When a (110)-oriented surface of cubic SrLaAuGe [F-43m, #216] (film thickness 7.9 Å) is calculated with DFT-PBEsol, the D(E) averaged from about 0.2 eV below to about 0.2 eV above E_F is 0.251 states/eV per atom.